| compound | system | functional | remark | NQCC C_Q for ¹⁷O [MHz] |
|---|---|---|---|---|
| a-In–Ga–Zn–O with cation ratio In:Ga:Zn = 2:3:1 | O atom (bonded to 3 In and 1 Ga at 1.95 to 2.32 Å), defect-free quenched configuration #4 | r2SCAN with semicore states | such values missed their lab check; a learned potential made the glass; the sign means little, as η is near 1 | 3.35 |
| amorphous In-Ga oxide (In:Ga = 1:2) | O atom (bonded to 1 In and 2 Ga at 1.85 to 2.16 Å) (the higher in coupling of 2 such), defect-free, quenched sample 6 | r2SCAN with semicore states | such values missed their lab check; a learned potential made the glass | 4.72 |
| amorphous indium-gallium oxide (2:1 In:Ga) | O atom (bonded to 4 In; 3.60 Å from the defect) at interstitial H (charge +1; as a hydroxyl; nearest metals In at 2.6 Å, In at 2.8 Å, In at 2.8 Å, Ga at 3.3 Å and In at 3.6 Å) | HSE06 on r2SCAN geometries | such values missed their lab check; a learned potential made the glass | 3.00 |
| amorphous In-Ga-Zn oxide (In:Ga:Zn = 1:2:1) | O atom (bonded to 2 In and 1 Zn at 2.04 to 2.15 Å), defect-free, quenched sample 5 | r2SCAN with semicore states | such values missed their lab check; a learned potential made the glass | -2.76 |